DFT results

crystal; system; functional; distance from Re to Si (the 3 nearest Si among the neighbors of Re and of its starting site) [Å]; stretching force constant between Re and Si (the 3 nearest Si among the neighbors of Re and of its starting site) [eV/Å²]; distance from Re to C (the 3 nearest C among the neighbors of Re and of its starting site) [Å]; stretching force constant between Re and C (the 3 nearest C among the neighbors of Re and of its starting site) [eV/Å²]; distance from Re to Si (the 4th nearest Si among the neighbors of Re and of its starting site) [Å]; stretching force constant between Re and Si (the 4th nearest Si among the neighbors of Re and of its starting site) [eV/Å²]
3C-SiC; rhenium dopant on a carbon site, charge +1, 2 unpaired electrons, Re relaxed off the site; DFT-r2SCAN; 2.22; 20.0; 2.36; 3.7; 2.63; 1.8